{"compound": "the aqueous cleavage of the Mo-O bond of MoO2(OH)-OMoO2OH (a cluster model of MoO3) by HF2⁻", "system": "4 further explicit waters, etchant at 1 mol/L, a path on which the metal first binds the new group", "method": "ωB97M-V/C-PCM//B3LYP-D4", "remark": "this method missed its lab check; the metal has fewer neighbors than in many solids, so may react far more easily than its film; the metal may hold too few waters; ωB97M-V's barriers on metals are below measured ones; forms with a further bridge, which can be much lower, were left out", "Δ‡G at 25 °C (greatest increase from the reactants or any preceding local minimum) [kJ mol⁻¹]": 37.5, "log10 of the Eyring rate constant per bond (s⁻¹) at 25 °C and 1 M etchant": 6.2}
{"compound": "the aqueous oxidation of the Si-Si bond of SiH(SiH3)(OH)-SiH3 (a cluster model of silicon) by peracetic acid with HF", "system": "3 further explicit waters, etchant at 1 mol/L, its parts already together, multistep oxidation", "method": "ωB97M-V/SMD//B3LYP-D4", "remark": "this method missed its lab check", "Δ‡G at 25 °C (greatest increase from the reactants or any preceding local minimum) [kJ mol⁻¹]": 81.9, "log10 of the pseudo-first-order Eyring rate constant per bond in s⁻¹ at 25 °C and 1 mol/L preassociated etchant": -1.6}
{"compound": "the aqueous cleavage of the Si-O bond of SiF-O at a corner of the prism Si6O9, on the edge between its two triangles, whose other corners bear H (a cluster model of SiO2) by HF2⁻", "system": "3 further explicit waters, etchant at 1 mol/L, associative path", "method": "ωB97M-V/SMD//B3LYP-D4", "remark": "this method missed its lab check", "Δ‡G at 25 °C (greatest increase from the reactants or any preceding local minimum) [kJ mol⁻¹]": 35.3, "log10 of the Eyring rate constant per bond (s⁻¹) at 25 °C and 1 M etchant": 6.6, "common logarithm of the per-bond second-order rate constant k_2 in L mol⁻¹ s⁻¹ (Eyring theory, 25 °C, infinite dilution)": 6.6}
{"compound": "B(OH)2-OSi(OH)3 + F⁻ reaction in water (B-O cleavage, borosilicate glass cluster model)", "system": "4 further explicit waters, etchant at 1 mol/L, associative path", "method": "ωB97M-V/SMD//B3LYP-D4", "remark": "this method missed its lab check", "Δ‡G at 25 °C (greatest increase from the reactants or any preceding local minimum) [kJ mol⁻¹]": 63.6, "log10 of the Eyring rate constant per bond (s⁻¹) at 25 °C and 1 M etchant": 1.6, "common logarithm of the per-bond second-order rate constant k_2 in L mol⁻¹ s⁻¹ (Eyring theory, 25 °C, infinite dilution)": 3.7}
{"compound": "aqueous-phase scission of the germanium–silicon bond in Ge(OH)F2-SiH3 (a molecular model for SiGe) by the HF2⁻ ion", "system": "3 further explicit waters, etchant at 1 mol/L, associative path", "method": "PBE0-D3(BJ)/SMD//B3LYP-D4", "remark": "this method missed its lab check; ωB97M-V's barriers for Ge and SiGe are far above those from measured etch rates", "Gibbs free energy of activation ΔG‡ at 25 °C for the greatest climb from the reactants or any previously reached minimum (whether or not on the path) [kJ mol⁻¹]": 146.7, "log10 of the Eyring rate constant per bond (s⁻¹) at 25 °C and 1 M etchant": -12.9}
{"compound": "aqueous cleavage of the Si-N bond of SiCl(OH)2-NHSiH3 (a cluster model of nitride with leftover Cl) by HO2⁻ (keeping its O-O bond)", "system": "3 further explicit waters, etchant at 1 mol/L, associative path", "method": "PBE0-D3(BJ)/SMD//B3LYP-D4", "remark": "this method missed its lab check; ωB97M-V's Si-N barriers are far below those from measured etch rates", "Δ‡G at 25 °C (greatest increase from the reactants or any preceding local minimum) [kJ mol⁻¹]": 54.5, "log10 of the Eyring rate constant per bond (s⁻¹) at 25 °C and 1 M etchant": 3.2}
{"compound": "F⁻-induced Si-O bond rupture with NH4⁺ present in the Si(OSiH3)(OH)F-OSiH3 cluster model of SiO2 in aqueous media", "system": "3 further explicit waters, etchant at 1 mol/L, its parts already together, associative path", "method": "r²SCAN-D4/SMD//B3LYP-D4", "remark": "this method missed its lab check", "Δ‡G at 25 °C (greatest increase from the reactants or any preceding local minimum) [kJ mol⁻¹]": 62.3, "log10 of the pseudo-first-order Eyring rate constant per bond in s⁻¹ at 25 °C and 1 mol/L preassociated etchant": 1.9}
{"compound": "water attack on the SiN_x model cluster Si(OH)3-NHSiH3 in the aqueous phase with rupture of the Si–N bond", "system": "no further explicit waters, etchant at 1 mol/L, an alternative to the lowest path found, associative path", "method": "DLPNO-CCSD(T)/CBS//B3LYP-D4 plus ωB97M-V/SMD solvation", "remark": "this method missed its lab check; ωB97M-V's Si-N barriers are far below those from measured etch rates", "Δ‡G at 25 °C (greatest increase from the reactants or any preceding local minimum) [kJ mol⁻¹]": 136.8}
{"compound": "wet-chemical oxidation of the Si-Ge bond of the SiGe model cluster SiH(GeH3)(OH)-GeH3 by AcOOH with HF in water", "system": "3 further explicit waters, etchant at 1 mol/L, its parts already together, multistep oxidation", "method": "PBE0-D3(BJ)/SMD//B3LYP-D4", "remark": "this method missed its lab check; ωB97M-V's barriers for Ge and SiGe are far above those from measured etch rates", "Δ‡G at 25 °C (greatest increase from the reactants or any preceding local minimum) [kJ mol⁻¹]": 69.6, "log10 of the pseudo-first-order Eyring rate constant per bond in s⁻¹ at 25 °C and 1 mol/L preassociated etchant": 0.6}
{"compound": "the aqueous cleavage of the Si-Si bond of SiHF2-SiH3 (a cluster model of silicon) by OH⁻ with N(CH3)4⁺", "system": "3 further explicit waters, etchant at 1 mol/L, its parts already together, associative path", "method": "ωB97M-V/C-PCM//B3LYP-D4", "remark": "this method missed its lab check", "Δ‡G at 25 °C (greatest increase from the reactants or any preceding local minimum) [kJ mol⁻¹]": 47.9, "log10 of the pseudo-first-order Eyring rate constant per bond in s⁻¹ at 25 °C and 1 mol/L preassociated etchant": 4.4}
{"compound": "rupture of the Si-C bond between SiF3 and CH=CH2 by HF2⁻ in water (a cluster model of low-k, pristine or post-plasma)", "system": "3 further explicit waters, etchant at 1 mol/L, associative path", "method": "PBE0-D3(BJ)/SMD//B3LYP-D4", "remark": "this method missed its lab check", "Δ‡G at 25 °C (greatest increase from the reactants or any preceding local minimum) [kJ mol⁻¹]": 84.4, "log10 of the Eyring rate constant per bond (s⁻¹) at 25 °C and 1 M etchant": -2.0}
{"compound": "scission of the germanium–oxygen bond in Ge(OH)3-OSiH3 (a molecular model for the oxide of SiGe) by H3PO4 in water", "system": "4 further explicit waters, etchant at 1 mol/L, associative path", "method": "PBE0-D3(BJ)/SMD//B3LYP-D4", "remark": "this method missed its lab check", "Δ‡G at 25 °C (greatest increase from the reactants or any preceding local minimum) [kJ mol⁻¹]": 45.6, "log10 of the Eyring rate constant per bond (s⁻¹) at 25 °C and 1 M etchant": 4.8}
{"compound": "cleavage of Hf-O in Hf(OH)3-OTi(OH)3 (cluster model for doped/mixed HfO2) by H3PO4, in water", "system": "3 further explicit waters, etchant at 1 mol/L, a path on which the metal first binds the new group", "method": "ωB97M-V/C-PCM//B3LYP-D4", "remark": "this method missed its lab check; the metal has fewer neighbors than in many solids, so may react far more easily than its film; the metal may hold too few waters; ωB97M-V's barriers on metals are below measured ones; forms with a further bridge, which can be much lower, were left out", "Δ‡G at 25 °C (greatest increase from the reactants or any preceding local minimum) [kJ mol⁻¹]": 92.2, "log10 of the Eyring rate constant per bond (s⁻¹) at 25 °C and 1 M etchant": -3.4}
{"compound": "the aqueous cleavage of the Si-N bond of SiF3-NHSi(CH3)3 (a cluster model of SiCN) by water (helped by H3PO4)", "system": "3 further explicit waters, etchant at 1 mol/L, associative path", "method": "ωB97M-V/SMD//B3LYP-D4", "remark": "this method missed its lab check; ωB97M-V's Si-N barriers are far below those from measured etch rates", "Δ‡G at 25 °C (greatest increase from the reactants or any preceding local minimum) [kJ mol⁻¹]": 60.3, "log10 of the Eyring rate constant per bond (s⁻¹) at 25 °C and 1 M etchant": 2.2}
{"compound": "wet-chemical oxidation of the Ge-Si bond of the SiGe model cluster GeH(SiH3)(OH)-SiH3 by AcOOH with HF in water", "system": "3 further explicit waters, etchant at 1 mol/L, its parts already together, an alternative to the lowest path found, multistep oxidation", "method": "r²SCAN-D4/SMD//B3LYP-D4", "remark": "this method missed its lab check; ωB97M-V's barriers for Ge and SiGe are far above those from measured etch rates", "Δ‡G at 25 °C (greatest increase from the reactants or any preceding local minimum) [kJ mol⁻¹]": 63.0}
{"compound": "the aqueous oxidation of the Ge-Si bond of GeF3-SiH3 (a cluster model of SiGe) by H2O2", "system": "3 further explicit waters, etchant at 1 mol/L, multistep oxidation", "method": "ωB97M-V/C-PCM//B3LYP-D4", "remark": "this method missed its lab check; ωB97M-V's barriers for Ge and SiGe are far above those from measured etch rates", "Gibbs free energy of activation ΔG‡ at 25 °C for the greatest climb from the reactants or any previously reached minimum (whether or not on the path) [kJ mol⁻¹]": 67.4, "log10 of the Eyring rate constant per bond (s⁻¹) at 25 °C and 1 M etchant": 1.0}
{"compound": "aqueous cleavage of the Si-O bond of Si(CH=CH2)(CH3)2-OSiH3 (a cluster model of a silylated oxide or low-k film) by HF2⁻", "system": "3 further explicit waters, etchant at 1 mol/L, associative path", "method": "ωB97M-V/C-PCM//B3LYP-D4", "remark": "this method missed its lab check", "Δ‡G at 25 °C (greatest increase from the reactants or any preceding local minimum) [kJ mol⁻¹]": 83.0, "log10 of the Eyring rate constant per bond (s⁻¹) at 25 °C and 1 M etchant": -1.8}
{"compound": "aqueous cleavage of the Si-C bond of Si(OH)2-CH2 in the ring Si(OH)2CH2(SiH2CH2) (a cluster model of SiC or SiCO) by HF", "system": "3 further explicit waters, etchant at 1 mol/L, associative path", "method": "r²SCAN-D4/SMD//B3LYP-D4", "remark": "this method missed its lab check", "Δ‡G at 25 °C (greatest increase from the reactants or any preceding local minimum) [kJ mol⁻¹]": 83.9, "log10 of the Eyring rate constant per bond (s⁻¹) at 25 °C and 1 M etchant": -1.9}
{"compound": "aqueous-phase scission of the tantalum–oxygen bond in TaO(OH)2-OTaO(OH)2 (a molecular model for Ta2O5) by the HF2⁻ ion", "system": "2 further explicit waters, etchant at 1 mol/L, a path on which the metal first binds the new group", "method": "PBE0-D3(BJ)/SMD//B3LYP-D4", "remark": "this method missed its lab check; the metal has fewer neighbors than in many solids, so may react far more easily than its film; the metal may hold too few waters; ωB97M-V's barriers on metals are below measured ones; forms with a further bridge, which can be much lower, were left out", "Δ‡G at 25 °C (greatest increase from the reactants or any preceding local minimum) [kJ mol⁻¹]": 63.7, "log10 of the Eyring rate constant per bond (s⁻¹) at 25 °C and 1 M etchant": 1.6}
{"compound": "breaking of the Ga-As bond in a cluster model of GaAs, Ga(OH)2(H2O)-AsH2, on reaction with HF in the aqueous phase", "system": "2 further explicit waters, etchant at 1 mol/L, a path on which the metal first binds the new group", "method": "ωB97M-V/C-PCM//B3LYP-D4", "remark": "this method missed its lab check; the metal has fewer neighbors than in many solids, so may react far more easily than its film; the metal may hold too few waters; ωB97M-V's barriers on metals are below measured ones", "Δ‡G at 25 °C (greatest increase from the reactants or any preceding local minimum) [kJ mol⁻¹]": 89.2, "log10 of the Eyring rate constant per bond (s⁻¹) at 25 °C and 1 M etchant": -2.8}
{"compound": "the aqueous cleavage of the Si-O bond of Si(OSiH3)F2-OSiH3 (a cluster model of SiO2) by water", "system": "6 further explicit waters, in pure water, an alternative to the lowest path found, associative path", "method": "r²SCAN-D4/SMD//B3LYP-D4", "remark": "this method missed its lab check", "Δ‡G at 25 °C (greatest increase from the reactants or any preceding local minimum) [kJ mol⁻¹]": 39.5}
{"compound": "the aqueous cleavage of the Si-O bond of Si(OH)3-OSi(OH)2F (a cluster model of SiO2) by OH⁻", "system": "3 further explicit waters, etchant at 1 mol/L, an alternative to the lowest path found, associative path", "method": "r²SCAN-D4/SMD//B3LYP-D4", "remark": "this method missed its lab check", "Δ‡G at 25 °C (greatest increase from the reactants or any preceding local minimum) [kJ mol⁻¹]": 63.7}
{"compound": "rupture of the Si–N linkage of Si(NHSiH3)2(NH2)-NHSiH3, a molecular model of silicon nitride, by F⁻ together with NH4⁺ in aqueous medium", "system": "3 further explicit waters, etchant at 1 mol/L, its parts already together, an alternative to the lowest path found, associative path", "method": "ωB97M-V/SMD//B3LYP-D4", "remark": "this method missed its lab check; ωB97M-V's Si-N barriers are far below those from measured etch rates", "Δ‡G at 25 °C (greatest increase from the reactants or any preceding local minimum) [kJ mol⁻¹]": 59.1}
{"compound": "the aqueous cleavage of the Si-N bond of Si(SiH3)2(NH2)-NHSiH3 (a cluster model of silicon-rich nitride) by HF", "system": "3 further explicit waters, etchant at 1 mol/L, associative path", "method": "ωB97M-V/C-PCM//B3LYP-D4", "remark": "this method missed its lab check; probably overstates the barrier, as another protonated group would leave first; a lower path may exist; ωB97M-V's Si-N barriers are far below those from measured etch rates", "Δ‡G at 25 °C (greatest increase from the reactants or any preceding local minimum) [kJ mol⁻¹]": 68.9, "log10 of the Eyring rate constant per bond (s⁻¹) at 25 °C and 1 M etchant": 0.7}
{"compound": "breaking of the Si–O bond in the SiO2 model compound Si(OH)F2-OSi(OH)3 by HF combined with H3PO4 under aqueous conditions", "system": "3 further explicit waters, etchant at 1 mol/L, its parts already together, associative path", "method": "PBE0-D3(BJ)/SMD//B3LYP-D4", "remark": "this method missed its lab check", "Δ‡G at 25 °C (greatest increase from the reactants or any preceding local minimum) [kJ mol⁻¹]": 35.6, "log10 of the pseudo-first-order Eyring rate constant per bond in s⁻¹ at 25 °C and 1 mol/L preassociated etchant": 6.6}
{"compound": "scission of the silicon–oxygen bond of Si(OH)3-OB(OH)2, a cluster model of borosilicate glass, by HF plus H3PO4 in water", "system": "3 further explicit waters, etchant at 1 mol/L, its parts already together, associative path", "method": "PBE0-D3(BJ)/SMD//B3LYP-D4", "remark": "this method missed its lab check", "Δ‡G at 25 °C (greatest increase from the reactants or any preceding local minimum) [kJ mol⁻¹]": 63.7, "log10 of the pseudo-first-order Eyring rate constant per bond in s⁻¹ at 25 °C and 1 mol/L preassociated etchant": 1.6}
{"compound": "hydrolysis of the Ge–Si bond in the SiGe cluster model GeH2(SiH3)-SiH3 by H2O in aqueous solution", "system": "4 further explicit waters, in pure water, an alternative to the lowest path found, direct path with no adduct", "method": "ωB97M-V/C-PCM//B3LYP-D4", "remark": "this method missed its lab check; rough, as a constrained structure stands in for a saddle; ωB97M-V's barriers for Ge and SiGe are far above those from measured etch rates", "Δ‡G at 25 °C (greatest increase from the reactants or any preceding local minimum) [kJ mol⁻¹]": 221.4}
{"compound": "aqueous-phase Si–H bond scission by H2O with H3PO4 assistance in the Si model cluster Si(SiH3)F2-H", "system": "3 further explicit waters, etchant at 1 mol/L, associative path", "method": "LC-ωPBE-D3(BJ)/SMD//B3LYP-D4", "remark": "this method missed its lab check", "Δ‡G at 25 °C (greatest increase from the reactants or any preceding local minimum) [kJ mol⁻¹]": 69.3, "log10 of the Eyring rate constant per bond (s⁻¹) at 25 °C and 1 M etchant": 0.6}
{"compound": "solution-phase oxidation by ClO⁻ of the Ge–Si linkage in GeH(SiH3)2–SiH3 (a cluster mimicking SiGe, with water as solvent)", "system": "3 further explicit waters, etchant at 1 mol/L, multistep oxidation", "method": "LC-ωPBE-D3(BJ)/SMD//B3LYP-D4", "remark": "this method missed its lab check; only the oxidant's O transfer was searched, and its Cl transfer may be much faster; ωB97M-V's barriers for Ge and SiGe are far above those from measured etch rates", "Δ‡G at 25 °C (greatest increase from the reactants or any preceding local minimum) [kJ mol⁻¹]": 70.9, "log10 of the Eyring rate constant per bond (s⁻¹) at 25 °C and 1 M etchant": 0.4}
{"compound": "Si-N bond breaking in silicon nitride (modeled by the cluster SiF3-N(SiH3)2) by an aqueous etchant of HF plus H3PO4", "system": "3 further explicit waters, etchant at 1 mol/L, its parts already together, associative path", "method": "ωB97M-V/C-PCM//B3LYP-D4", "remark": "this method missed its lab check; another of the molecules may react from a side branch more easily; ωB97M-V's Si-N barriers are far below those from measured etch rates", "Δ‡G at 25 °C (greatest increase from the reactants or any preceding local minimum) [kJ mol⁻¹]": 43.0}
{"compound": "Si–O bond cleavage in Si(OH)3-OAs(OH)2 (a cluster model of As-doped oxide) by H2F3⁻ in aqueous solution", "system": "3 further explicit waters, etchant at 1 mol/L, associative path", "method": "ωB97M-V/SMD//B3LYP-D4", "remark": "this method missed its lab check", "Δ‡G at 25 °C (greatest increase from the reactants or any preceding local minimum) [kJ mol⁻¹]": 51.4, "log10 of the Eyring rate constant per bond (s⁻¹) at 25 °C and 1 M etchant": 3.8, "common logarithm of the per-bond second-order rate constant k_2 in L mol⁻¹ s⁻¹ (Eyring theory, 25 °C, infinite dilution)": 3.8}
{"compound": "breaking of the Al-O bond in a cluster model of Al2O3, Al(OH)2(H2O)-OAl(OH)2(H2O), on reaction with HBr in the aqueous phase", "system": "3 further explicit waters, etchant at 1 mol/L, its parts already together, direct path with no adduct", "method": "ωB97M-V/C-PCM//B3LYP-D4", "remark": "this method missed its lab check; the metal has fewer neighbors than in many solids, so may react far more easily than its film; the metal may hold too few waters; ωB97M-V's barriers on metals are below measured ones; forms with a further bridge, which can be much lower, were left out", "Δ‡G at 25 °C (greatest increase from the reactants or any preceding local minimum) [kJ mol⁻¹]": 75.8, "log10 of the pseudo-first-order Eyring rate constant per bond in s⁻¹ at 25 °C and 1 mol/L preassociated etchant": -0.5}